Crystal; Space group; System; Method; Remark; Result
(010) orthorhombic Hf3C2N surface; Immm; 9.1 Å film; AM05; -; electronic density of states near the Fermi level (within about 0.2 eV) 0.151 states/eV per atom
rock-salt AgCl; Fm-3m; Pb substituting for Ag, 1 in 16; PBEsol; doubtful; substitution energy E_sub 0.0 eV
VTiO4; Cmmm; (100) surface, 13.0 Å film; PBE; -; surface energy σ 0.2 J/m²
tetragonal ordered ZrSi1.5Ge2.5; I-4m2; -; MACE-MPA-0 (machine-learned potential); doubtful: it relaxed to a cell whose proportions differ from the given one's by over 8%; average volume per atom 24 A^3/atom
YSc4N5; I4/m; -; PBE; doubtful: it includes the strain energy of another functional's geometry; formation energy from the elements -1.9 eV/atom
CoNiSi4; C2/m; (100) surface, 6.2 Å film; PBEsol; -; surface energy σ 1.5 J/m²
monoclinic BaSeO3 (barium selenite); P21/m; -; PBE; -; average volume per atom 19 A^3/atom
beta-zirconium nitride bromide; -; isolated sheet, 2 layers; PBE+D3(BJ); -; EA 4.6 eV
tetragonal In3As2Sb; I-4m2; neutral As self-interstitial, 30-atom cell; r2SCAN; -; "theoretical widest DOS gap near the Fermi level EF 0.254 eV; theoretical ε(lowest unoccupied) − ε(highest occupied) 0.000 eV"
(110) cubic ZnCo2Ge surface; Fm-3m; 6.0 Å film; MACE-MPA-0 (machine-learned potential); -; surface energy σ 1.3 J/m²
monoclinic RuFe; C2/m; -; SevenNet-l3i5 (machine-learned potential); -; formation energy from the elements 0.0 eV/atom
hexagonal ordered In0.5Ga0.5Se; P63mc; isolated sheet, 1 layer; PBE+D3(BJ); doubtful; EA 4.2 eV
orthorhombic W2Ta; Fmmm; -; PBEsol; -; "electronic density of states near the Fermi level (within about 0.2 eV) 0.441 states/eV per atom; avg. Fermi velocity vF 7.967 10⁵ m/s"
InN; F-43m; neutral In vacancy, 32-atom cell; r2SCAN; -; net spin magnetic moment per cell 3.074 μB
tetragonal Ni3Co2Fe; P4mm; -; r2SCAN; -; "electronic density of states near the Fermi level (within about 0.2 eV) 0.826 states/eV per atom; DOS spin polarization near EF -69.60 %; largest atomic spin magnetic moment 2.868 μB"
(11-20) trigonal PtSTe surface; P3m1; 3.8 Å film; PBE; -; surface energy σ 0.4 J/m²